| Formula | Space group | System | Functional | Result |
|---|---|---|---|---|
| LaLuO3 | Ibca | (111) facet | r²SCAN | ionization energy 5.1 eV |
| TiNbMoN3 | R3 | (11-23) facet | r²SCAN | surface energy 3.0 J m⁻² |